Calculated properties

At the SevenNet-l3i5 (machine-learned potential) level, Mo2Al3 (space group C2/m, #12) (remark: doubtful: it relaxed to a cell whose proportions differ from the given one's by over 8%) shows a lowest zone-center optical phonon frequency (negative if imaginary) of 119.5 cm⁻¹.

At the CHGNet 0.3.0 (machine-learned potential) level, wurtzite cadmium telluride ([0001] axis strained uniaxially by +0.5%) shows an elastic strain energy of 0.041 meV/atom and a uniaxial normal stress (compression negative) of 0.071 GPa.

At the DSH level, Li3Ti3Ir3SnSi2 (space group Imm2) (+2.25% biaxial strain in the (100) plane, other dimensions held) shows a calculated bandgap of 1.66 eV.

At the optB88-vdW level, Y3Zn2CdIn6 (space group C2/m, #12) shows a density of states N(E) averaged over approximately E_F ± 0.4 eV of 0.391 states/eV per atom.